With r2SCAN+rVV10 with HSE06 band edges, we obtain for TiN(001) on Al2O3(0001) (corundum structure) a φ_Bn of 3.03 eV.